Computed values

dissociative electron capture by gaseous MoCl₂(OH) to give MoCl(OH) + Cl⁻; ωB97M-V//ωB97X-D3(BJ) (remark: not checked against measurements); thermodynamic threshold (T = 0 K): 0.57 eV
the gas-phase dissociative ionization e⁻ + (SiMeCl2)2 → CH3SiCl2SiCl2CH2⁺ (rearranged) + H + 2 e⁻, parent molecule: 1,1,2,2-tetrachloro-1,2-dimethyldisilane; PBE0-D3(BJ)//ωB97X-D3(BJ) (remark: not checked against measurements); thermodynamic threshold (T = 0 K): 10.02 eV
dissociative (e,2e) ionization of gas-phase RhCl₂(OH) to OH⁺ and neutral RhCl₂; r²SCAN-D4//ωB97X-D3(BJ) (remark: not checked against measurements; a ground state's spin is unsure); thermodynamic threshold (T = 0 K): 15.43 eV
gas-phase electron-impact dissociative ionization NiF + e⁻ → Ni⁺ + F + 2e⁻; B2GP-PLYP-D3(BJ)//ωB97X-D3(BJ) (remark: not checked against measurements); thermodynamic threshold (T = 0 K): 11.98 eV
I⁺ + Co + 2e⁻ channel in the electron ionization of gas-phase CoI; r²SCAN-D4//ωB97X-D3(BJ) (remark: not checked against measurements; includes a large, rough spin-orbit shift); thermodynamic threshold (T = 0 K): 13.18 eV
the gas-phase dissociative ionization e⁻ + TaCl3Br → TaCl3 + Br⁺ + 2 e⁻; r²SCAN-D4//ωB97X-D3(BJ) (remark: not checked against measurements; includes a large, rough spin-orbit shift; a ground state's spin is unsure); thermodynamic threshold (T = 0 K): 15.61 eV
CHBrI⁻ + I dissociation channel of electron attachment to an isolated CHBrI₂ molecule; CCSD(T)//ωB97X-D3(BJ) (remark: not checked against measurements); thermodynamic threshold (T = 0 K): 0.05 eV
gas-phase ion-pair formation e⁻ + Ru(allyl)2(cod) → Ru(allyl)2⁻ + cod⁺ + e⁻, cod: 1,5-cyclooctadiene; B2GP-PLYP-D3(BJ)//ωB97X-D3(BJ) (remark: not checked against measurements); thermodynamic threshold (T = 0 K): 10.19 eV
gas-phase dissociative electron attachment e⁻ + Si(OMe)2(OiPr) → Si(OMe)(OiPr)⁻ + OCH3; B2GP-PLYP-D3(BJ)//ωB97X-D3(BJ) (remark: not checked against measurements); thermodynamic threshold (T = 0 K): 3.13 eV
dipolar dissociation (DD) channel e + TiH₂Cl₂ → Cl⁻ + [TiH₂Cl]⁺ + e (gas phase, rearranged cation); CCSD(T)//ωB97X-D3(BJ) (remark: not checked against measurements; some of this molecule's thresholds have a large triples correction); thermodynamic threshold (T = 0 K): 8.55 eV
TaCl₂Br⁺ formation from gas-phase TaCl₂Br₂ (e⁻ + TaCl₂Br₂ → TaCl₂Br⁺ + Br + 2e⁻); r²SCAN-D4//ωB97X-D3(BJ) (remark: not checked against measurements); thermodynamic threshold (T = 0 K): 11.20 eV
electron-impact ion-pair formation from gas-phase CuCl(PH₃) giving Cu(PH₃)⁺ and Cl⁻; CCSD(T)//ωB97X-D3(BJ) (remark: not checked against measurements); thermodynamic threshold (T = 0 K): 7.38 eV
the gas-phase dissociative ionization e⁻ + AsEt3 → AsEt2 + C2H5⁺ + 2 e⁻; r²SCAN-D4//ωB97X-D3(BJ) (remark: not checked against measurements); thermodynamic threshold (T = 0 K): 10.66 eV
CF₂C(O)OH⁺ formation from gas-phase CF₃COOH (e⁻ + CF₃COOH → CF₂C(O)OH⁺ + F + 2e⁻), parent molecule: trifluoroacetic acid; PBE0-D3(BJ)//ωB97X-D3(BJ); thermodynamic threshold (T = 0 K): 13.84 eV
the gas-phase dissociative ionization e⁻ + TaO(OH)3 → Ta(OH)3 + O⁺ + 2 e⁻; B2GP-PLYP-D3(BJ)//ωB97X-D3(BJ) (remark: not checked against measurements); thermodynamic threshold (T = 0 K): 21.81 eV
SiH⁻ + OH channel of dissociative attachment to SiH(OH) in the gas phase; ωB97M-V//ωB97X-D3(BJ) (remark: not checked against measurements); thermodynamic threshold (T = 0 K): 4.04 eV
the gas-phase dissociative electron attachment e⁻ + IrF6 → IrF5⁻ + F; r²SCAN-D4//ωB97X-D3(BJ) (remark: not checked against measurements; includes a large, rough spin-orbit shift); thermodynamic threshold (T = 0 K): -0.73 eV
gas-phase dissociative electron attachment e⁻ + Htriaz → CH3CHNNNHCH(CH3)2⁻ + CH3, parent molecule: 1,3-diisopropyltriazene; ωB97M-V//ωB97X-D3(BJ) (remark: not checked against measurements); thermodynamic threshold (T = 0 K): 2.33 eV
gas-phase dissociative electron attachment e⁻ + GeMe3(Me-amd) → GeMe3⁻ + Me-amd, Me-amd: N,N'-dimethylacetamidinato; ωB97M-V//ωB97X-D3(BJ) (remark: not checked against measurements); thermodynamic threshold (T = 0 K): 2.18 eV
loss of a neutral Fe atom on electron ionization of gaseous Fe(CO) to leave CO⁺ and 2 free electrons; ωB97M-V//ωB97X-D3(BJ) (remark: not checked against measurements; a ground state's spin is unsure; the neutral has a lower form); thermodynamic threshold (T = 0 K): 14.12 eV
gas-phase dissociative electron attachment e⁻ + HfCl3(OMe) → HfCl3 + OCH3⁻; CCSD(T)//ωB97X-D3(BJ) (remark: not checked against measurements); thermodynamic threshold (T = 0 K): 3.91 eV
the gas-phase dissociative ionization e⁻ + Si(SiCl3) → Si + SiCl3⁺ + 2 e⁻; r²SCAN-D4//ωB97X-D3(BJ) (remark: not checked against measurements); thermodynamic threshold (T = 0 K): 10.69 eV
Rh(O₂CH)₂⁺ + O₂CH + 2e⁻ channel in electron ionization of gas-phase Rh(O₂CH)₃; PBE0-D3(BJ)//ωB97X-D3(BJ) (remark: not checked against measurements; a ground state's spin is unsure); thermodynamic threshold (T = 0 K): 12.06 eV
gas-phase reaction e + HCO → CH + O⁺ + 2e; r²SCAN-D4//ωB97X-D3(BJ) (remark: not checked against measurements); thermodynamic threshold (T = 0 K): 22.21 eV
gas-phase dissociative ionization e⁻ + ZnEt(SMe) → ZnEt + SMe⁺ + 2 e⁻; PBE0-D3(BJ)//ωB97X-D3(BJ) (remark: not checked against measurements); thermodynamic threshold (T = 0 K): 12.36 eV
gas-phase dissociative ionization e⁻ + Co(CO)(NO)(NCMe) → Co(NO)(NCMe) + CO⁺ + 2 e⁻, NCMe: acetonitrile; B2GP-PLYP-D3(BJ)//ωB97X-D3(BJ) (remark: not checked against measurements); thermodynamic threshold (T = 0 K): 15.78 eV
gas-phase dissociative electron attachment e⁻ + SnMe3(CH2Ph) → SnMe2(CH2Ph) + CH3⁻; r²SCAN-D4//ωB97X-D3(BJ) (remark: not checked against measurements); thermodynamic threshold (T = 0 K): 2.75 eV
gas-phase dissociative ionization e⁻ + Ru(CO)(CNMe) → Ru(CO)⁺ + CNMe + 2 e⁻, CNMe: methyl isocyanide; CCSD(T)//ωB97X-D3(BJ) (remark: not checked against measurements; some of this molecule's thresholds have a large triples correction; a ground state's spin is unsure); thermodynamic threshold (T = 0 K): 9.51 eV
SiH₂⁻ + NiPr₂ channel of dissociative attachment to SiH₂(NiPr₂) in the gas phase; ωB97M-V//ωB97X-D3(BJ) (remark: not checked against measurements); thermodynamic threshold (T = 0 K): 1.83 eV
gas-phase ion-pair process e⁻ + Pd(PF₃)₃ → Pd(PF₃)₂⁺ + PF₃⁻ + e⁻; ωB97M-V//ωB97X-D3(BJ) (remark: not checked against measurements); thermodynamic threshold (T = 0 K): 9.66 eV
gas-phase ion-pair formation e⁻ + SiH3(hfac) → SiH3⁺ + hfac⁻ + e⁻, hfac: hexafluoroacetylacetonato; B2GP-PLYP-D3(BJ)//ωB97X-D3(BJ) (remark: not checked against measurements); thermodynamic threshold (T = 0 K): 8.13 eV
the gas-phase dissociative ionization e⁻ + IrMe(CO)2 → IrMe(CO)⁺ + CO + 2 e⁻; r²SCAN-D4//ωB97X-D3(BJ) (remark: not checked against measurements); thermodynamic threshold (T = 0 K): 10.32 eV